{"compound": "monoclinic Ag₃In₂(PO₄)₃", "space_group": "C2/c", "method": "DFT (r2SCAN)", "bulk over shear modulus": 2.66, "longitudinal sound speed [km/s]": 5.13, "transverse sound speed [km/s]": 2.57, "mean sound speed [km/s]": 2.88, "Debye temperature [K]": 371, "minimum lattice thermal conductivity [W/(m K)]": 1.1}